Computed values

tetragonal AgInGeO4 (I-4) by evGW0@r²SCAN => computed band gap 2.6 eV
diamond (carbon), +2.4% biaxial strain parallel to (110), zero out-of-plane strain by CAM-B3LYP => computed band gap 8.4 eV; vs measured: unstrained C (diamond, Fd-3m): band gap = 5.3 eV (0 K)